DFT results

compound, system, functional, remark, ⁶⁷Zn quadrupole coupling constant (C_Q) [MHz]
amorphous InGaZnO4 (cooled at 270 K/ps), "Zn atom (bonded to 3 O; to 4 O without the defect; 1.67 Å from the defect) at an O vacancy (charge 0; the missing O was bonded to 1 Ga and 2 Zn; nearest metals Ga at 1.5 Å, Zn at 1.7 Å, Zn at 1.9 Å, Ga at 2.7 Å and Ga at 2.7 Å)", LAK on r2SCAN geometries, such values missed their lab check; a learned potential made the glass; includes a lasting rearrangement of the glass, 14.5